Computed values

| formula | symmetry | case | theory | Ir isomer shift relative to Ir metal [mm/s] |
|---|---|---|---|---|
| orthorhombic Fe₃IrNi₂ | Cmmm | 193Ir nuclear gamma resonance (NGR) spectrum | r2SCAN | 0.90 |